{"compound": "W₂AuPd₃", "space_group": "Pmm2, #25", "system": "+2.4% [001] uniaxial strain", "method": "PBEsol", "density of states within about 0.2 eV of the Fermi level [states/eV per atom]": 0.526, "energy relative to the unstrained cell [meV/atom]": 8.469, "uniaxial stress, positive in tension [GPa]": 7.234}
{"compound": "SrMgAl", "space_group": "P4/nmm", "method": "LDA", "density of states within about 0.2 eV of the Fermi level [states/eV per atom]": 0.685}
{"compound": "Ag₂CuSiSSe₃", "space_group": "Cm, #8", "method": "PBEsol", "density of states within about 0.2 eV of the Fermi level [states/eV per atom]": 0.609}
{"compound": "ZnCu₆Si", "space_group": "P6̄m2, #187", "method": "PBEsol", "density of states within about 0.2 eV of the Fermi level [states/eV per atom]": 0.293}
{"compound": "TaNiCo₄", "space_group": "F4̄3m, #216", "method": "r²SCAN", "density of states within about 0.2 eV of the Fermi level [states/eV per atom]": 1.176, "spin polarisation near the Fermi level [%]": -59.56, "largest spin moment on one atom [μB]": 1.748}
{"compound": "C3Si5", "space_group": "R3m", "method": "PBEsol", "density of states within about 0.2 eV of the Fermi level [states/eV per atom]": 0.197}
{"compound": "NbPt", "space_group": "Amm2, #38", "system": "+0.5% [001] uniaxial strain", "method": "SCAN+rVV10", "density of states within about 0.2 eV of the Fermi level [states/eV per atom]": 0.818, "energy relative to the unstrained cell [meV/atom]": 0.257, "uniaxial stress, positive in tension [GPa]": 1.114}
{"compound": "CaNi₂PdZn₂", "space_group": "P3̄m1, #164", "method": "HSE06", "density of states within about 0.2 eV of the Fermi level [states/eV per atom]": 0.309, "shear modulus (Hill average) [GPa]": 33.64, "Young's modulus (Hill average) [GPa]": 88.38, "elastic constant C11 [GPa]": 171.8, "elastic constant C12 [GPa]": 77.30, "elastic constant C13 [GPa]": 45.38}
{"compound": "EuAl₂GaSi", "space_group": "I4mm, #107", "method": "HSE06", "density of states within about 0.2 eV of the Fermi level [states/eV per atom]": 0.412, "spin polarisation near the Fermi level [%]": 0.22, "shear modulus (Hill average) [GPa]": 16.51, "Young's modulus (Hill average) [GPa]": 45.56, "elastic constant C11 [GPa]": 65.80, "elastic constant C12 [GPa]": 59.20}
{"compound": "WPtCu", "space_group": "P6̄m2, #187", "system": "cell parameters taken from NbPtCu", "method": "r²SCAN", "density of states within about 0.2 eV of the Fermi level [states/eV per atom]": 0.394, "mean Fermi velocity [10⁵ m/s]": 5.806, "Drude plasma energy (mean over directions) [eV]": 5.349, "Drude plasma energy (in the basal plane) [eV]": 4.153, "Drude plasma energy (along c) [eV]": 7.166, "resistivity times mean free path, ρλ (mean over directions) [10⁻¹⁶ Ω m²]": 11.54}
{"compound": "VMoSi₃Ge", "space_group": "Cm, #8", "system": "(100) in-plane biaxial strain of +1.5%", "method": "PBEsol", "density of states within about 0.2 eV of the Fermi level [states/eV per atom]": 0.367, "energy relative to the unstrained cell [meV/atom]": 7.490, "mean in-plane stress, positive in tension [GPa]": 5.890}
{"compound": "Cu₄S₃O", "space_group": "I4̄2m, #121", "system": "external pressure of 7.5 GPa", "method": "r²SCAN", "density of states within about 0.2 eV of the Fermi level [states/eV per atom]": 0.407}
{"compound": "TiNb3C4", "space_group": "Pm-3m", "method": "LDA", "density of states within about 0.2 eV of the Fermi level [states/eV per atom]": 0.325}
{"compound": "Ni5SbTe2", "space_group": "I4/mmm", "system": "at 8 GPa", "method": "TM", "density of states within about 0.2 eV of the Fermi level [states/eV per atom]": 0.675}
{"compound": "Zr₂PdIn", "space_group": "P4/mmm, #123", "method": "rev-vdW-DF2", "density of states within about 0.2 eV of the Fermi level [states/eV per atom]": 0.831, "mean Fermi velocity [10⁵ m/s]": 3.681}
{"compound": "Ti₃V", "space_group": "Cmcm, #63", "method": "BEEF-vdW", "density of states within about 0.2 eV of the Fermi level [states/eV per atom]": 1.287}
{"compound": "WCo3Al2", "space_group": "P4/mmm", "system": "+1.5% biaxial strain in the (001) plane", "method": "MS-PBEl", "density of states within about 0.2 eV of the Fermi level [states/eV per atom]": 0.432, "energy relative to the unstrained cell [meV/atom]": 6.817, "mean in-plane stress, positive in tension [GPa]": 6.127}
{"compound": "Y₂ScInO", "space_group": "P4/mmm, #123", "method": "r²SCAN", "density of states within about 0.2 eV of the Fermi level [states/eV per atom]": 0.692, "Drude plasma energy (mean over directions) [eV]": 3.598, "Drude plasma energy (in the basal plane) [eV]": 3.658, "Drude plasma energy (along c) [eV]": 3.474, "resistivity times mean free path, ρλ (mean over directions) [10⁻¹⁶ Ω m²]": 14.26, "resistivity times mean free path, ρλ (in the basal plane) [10⁻¹⁶ Ω m²]": 14.19}
{"compound": "TiAuZnSi", "space_group": "Pmmm", "method": "HSE06", "density of states within about 0.2 eV of the Fermi level [states/eV per atom]": 0.287, "mean Fermi velocity [10⁵ m/s]": 6.829, "shear modulus (Hill average) [GPa]": 58.33, "Young's modulus (Hill average) [GPa]": 153.3, "Poisson's ratio (Hill average)": 0.314, "longitudinal speed of sound in a polycrystal [km/s]": 4.833}
{"compound": "Co₂AuSi₂", "space_group": "P4/mbm, #127", "method": "LDA", "density of states within about 0.2 eV of the Fermi level [states/eV per atom]": 0.335}
{"compound": "InAlZn₂", "space_group": "P4/mmm, #123", "system": "cell parameters taken from InAlSn₂", "method": "r²SCAN", "density of states within about 0.2 eV of the Fermi level [states/eV per atom]": 0.423, "mean Fermi velocity [10⁵ m/s]": 11.16, "Drude plasma energy (mean over directions) [eV]": 9.386, "Drude plasma energy (in the basal plane) [eV]": 9.974, "Drude plasma energy (along c) [eV]": 8.082, "resistivity times mean free path, ρλ (mean over directions) [10⁻¹⁶ Ω m²]": 7.611}
{"compound": "CuAl2", "space_group": "Cmmm", "method": "HSE06", "density of states within about 0.2 eV of the Fermi level [states/eV per atom]": 0.297}
{"compound": "CrB-type YGe", "space_group": "Cmcm, #63", "system": "-3.6% [100] uniaxial strain", "method": "MS-B86bl", "density of states within about 0.2 eV of the Fermi level [states/eV per atom]": 0.548, "mean Fermi velocity [10⁵ m/s]": 4.335, "uniaxial stress, positive in tension [GPa]": -4.032}
{"compound": "Ag₅Sn", "space_group": "C2, #5", "system": "(100) in-plane biaxial strain of -3%", "method": "r2SCAN+SOC", "density of states within about 0.2 eV of the Fermi level [states/eV per atom]": 0.259}
{"compound": "CoSi", "space_group": "C2/m, #12", "method": "MS-B86bl", "density of states within about 0.2 eV of the Fermi level [states/eV per atom]": 0.386, "mean Fermi velocity [10⁵ m/s]": 2.293}
{"compound": "LaZrPt₂Ge₂", "space_group": "P3̄m1, #164", "method": "LDA", "density of states within about 0.2 eV of the Fermi level [states/eV per atom]": 0.496}
{"compound": "Sr2Ru4Si2AsP", "space_group": "Amm2", "system": "-3% uniaxial strain along [010], other dimensions held", "method": "AM05", "density of states within about 0.2 eV of the Fermi level [states/eV per atom]": 0.480, "energy relative to the unstrained cell [meV/atom]": 14.77, "uniaxial stress, positive in tension [GPa]": -9.062}
{"compound": "Ni₂CuTi", "space_group": "I4/mmm, #139", "method": "r²SCAN", "density of states within about 0.2 eV of the Fermi level [states/eV per atom]": 0.429, "mean Fermi velocity [10⁵ m/s]": 4.106, "Drude plasma energy (mean over directions) [eV]": 4.355, "Drude plasma energy (in the basal plane) [eV]": 3.958, "Drude plasma energy (along c) [eV]": 5.056, "resistivity times mean free path, ρλ (mean over directions) [10⁻¹⁶ Ω m²]": 12.20}
{"compound": "Ge₃S₂Se₄", "space_group": "P3m1, #156", "method": "rVV10", "density of states within about 0.2 eV of the Fermi level [states/eV per atom]": 0.289, "shear modulus (Hill average) [GPa]": 16.26, "Young's modulus (Hill average) [GPa]": 42.75, "elastic constant C11 [GPa]": 102.7, "elastic constant C12 [GPa]": 42.91, "elastic constant C13 [GPa]": 21.01}
{"compound": "HfPt₂", "space_group": "Cmcm, #63", "method": "PBEsol", "density of states within about 0.2 eV of the Fermi level [states/eV per atom]": 0.643, "shear modulus (Hill average) [GPa]": 48.52, "Young's modulus (Hill average) [GPa]": 135.2, "Drude plasma energy (mean over directions) [eV]": 4.494, "resistivity times mean free path, ρλ (mean over directions) [10⁻¹⁶ Ω m²]": 11.65, "Poisson's ratio (Hill average)": 0.393}
{"compound": "L11 PtCu", "system": "external pressure of 9 GPa", "method": "rev-vdW-DF2", "density of states within about 0.2 eV of the Fermi level [states/eV per atom]": 0.451, "mean Fermi velocity [10⁵ m/s]": 7.090}
{"compound": "LaScNi₂Sn₂", "space_group": "P3̄m1, #164", "system": "external pressure of 1 GPa", "method": "PBEsol", "density of states within about 0.2 eV of the Fermi level [states/eV per atom]": 0.484}